We ran r2SCAN on ScTi4S5 in C2 and found that its shear elastic modulus is 103 GPa and its elastic modulus is 247 GPa.
We ran PBE on LaCo2B2 in I4/mmm and found that its shear elastic modulus is 83 GPa and its elastic modulus is 206 GPa.